DFT results

When cubic Cu6FeGeS8 in F-43m is calculated with DFT (r2SCAN), the elastic tensor component C11 is 109 GPa, the elastic tensor component C12 is 72.3 GPa and the elastic tensor component C44 is 37.8 GPa.
When monoclinic YHfF7 in P2_1 is calculated with DFT (r2SCAN), the elastic tensor component C46 is 3.9 GPa.
When orthorhombic AgVO3·H2O in Pnma is calculated with r2SCAN+rVV10, the elastic tensor component C11 is 27.0 GPa, the elastic tensor component C12 is 30.2 GPa, the elastic tensor component C13 is 11.2 GPa, the elastic tensor component C22 is 122 GPa, the elastic tensor component C23 is 20.2 GPa and the elastic tensor component C33 is 47.9 GPa.
When orthorhombic W2Ir2PtB5 in Imm2 is calculated with DFT (r2SCAN), the elastic tensor component C44 is 145 GPa, the elastic tensor component C55 is 164 GPa and the elastic tensor component C66 is 162 GPa.
When triclinic Ba2MoF7 in P1 is calculated with r2SCAN+U, the elastic tensor component C24 is 7.6 GPa, the elastic tensor component C25 is 0.4 GPa, the elastic tensor component C26 is -2.1 GPa, the elastic tensor component C34 is 5.9 GPa, the elastic tensor component C35 is 2.5 GPa and the elastic tensor component C36 is 0.1 GPa.
We ran DFT (r2SCAN) on monoclinic La3Ir4Ga2 in C2/m and found that its elastic tensor component C11 is 147 GPa, its elastic tensor component C12 is 94.9 GPa, its elastic tensor component C13 is 98.7 GPa, its elastic tensor component C22 is 172 GPa, its elastic tensor component C23 is 87.7 GPa and its elastic tensor component C33 is 152 GPa.
We ran r2SCAN+U on triclinic MnV3(PO4)6 in P1 and found that its elastic tensor component C44 is 50.5 GPa, its elastic tensor component C55 is 49.3 GPa, its elastic tensor component C66 is 64.0 GPa, its elastic tensor component C14 is -10.0 GPa, its elastic tensor component C15 is 6.7 GPa and its elastic tensor component C16 is 2.2 GPa.
When cubic Co22B6Sb in Fm-3m is calculated with DFT (r2SCAN), the elastic tensor component C11 is 348 GPa, the elastic tensor component C12 is 174 GPa and the elastic tensor component C44 is 122 GPa.
We ran DFT (r2SCAN) on tetragonal SrPdAl in P4/nmm and found that its elastic tensor component C11 is 70.6 GPa, its elastic tensor component C12 is 29.6 GPa, its elastic tensor component C13 is 31.5 GPa, its elastic tensor component C33 is 30.6 GPa, its elastic tensor component C44 is 24.3 GPa and its elastic tensor component C66 is 7.8 GPa.
We ran DFT (r2SCAN) on orthorhombic CoNiB in Fmmm and found that its elastic tensor component C11 is 403 GPa, its elastic tensor component C12 is 173 GPa, its elastic tensor component C13 is 180 GPa, its elastic tensor component C22 is 417 GPa, its elastic tensor component C23 is 178 GPa and its elastic tensor component C33 is 509 GPa.
When monoclinic ZnSc2(SeO3)4 in Pc is calculated with DFT (r2SCAN), the elastic tensor component C44 is 22.8 GPa, the elastic tensor component C55 is 30.3 GPa, the elastic tensor component C66 is 22.5 GPa, the elastic tensor component C15 is 2.4 GPa, the elastic tensor component C25 is -2.1 GPa and the elastic tensor component C35 is -4.0 GPa.
We ran r2SCAN+rVV10 on CsSmZnTe3 in Cmcm and found that its elastic tensor component C11 is 52.8 GPa, its elastic tensor component C12 is 13.5 GPa, its elastic tensor component C13 is 8.6 GPa, its elastic tensor component C22 is 26.7 GPa, its elastic tensor component C23 is 10.4 GPa and its elastic tensor component C33 is 66.6 GPa.
We ran r2SCAN+rVV10 on InTeS in P21/c and found that its elastic tensor component C44 is 39.0 GPa, its elastic tensor component C55 is 20.1 GPa, its elastic tensor component C66 is 6.8 GPa, its elastic tensor component C15 is 7.8 GPa, its elastic tensor component C25 is 3.2 GPa and its elastic tensor component C35 is -0.4 GPa.
When Ni2RuRh in I-4m2 is calculated with DFT (r2SCAN), the elastic tensor component C11 is 375 GPa, the elastic tensor component C12 is 235 GPa, the elastic tensor component C13 is 203 GPa, the elastic tensor component C33 is 424 GPa, the elastic tensor component C44 is 174 GPa and the elastic tensor component C66 is 194 GPa.
When orthorhombic HfRhSi in Pnma is calculated with DFT (r2SCAN), the elastic tensor component C44 is 121 GPa, the elastic tensor component C55 is 119 GPa and the elastic tensor component C66 is 128 GPa.
We ran DFT (r2SCAN) on tetragonal TiRh4Zn3 in P4/mmm and found that its elastic tensor component C11 is 330 GPa, its elastic tensor component C12 is 122 GPa, its elastic tensor component C13 is 161 GPa, its elastic tensor component C33 is 285 GPa, its elastic tensor component C44 is 105 GPa and its elastic tensor component C66 is 66.5 GPa.